formula; case; method; remark; shortest bond length Hf-O [Å]; longest bond length Hf-O [Å]; bond length Hf-N (to the adsorbate) [Å]
hydroxylated monoclinic HfO₂(001) surface (7.6 bridging OH/nm²); "surface Hf atom (bonded to 6 O, and to N of the adsorbate; 1.0 Å below the adsorbate-free surface's top heavy atom; one of 2 alike) beside the adsorbed product of the step O-H* + ZrCp(NMe2)3 → O-Zr(C5H5)(NMe2)2* + HNMe2, adsorbed at a surface density of 0.95 × 10¹⁴ per cm²"; r2SCAN+rVV10; the product may have lower forms; 2.00; 2.48; 2.47